r2SCAN meta-GGA run on rhombohedral Ti2FeCo3 (R-3m) finished: average volume per atom = 12.7 Å³/atom